Calculations on B₁₆O₄₈SbSr₇Zr₈ [P1̄] with GGA-PBEsol (remark: the magnetic order is undecided) yield a largest local moment of 0.24 μ_B and a saturation magnetization of 0.01 T.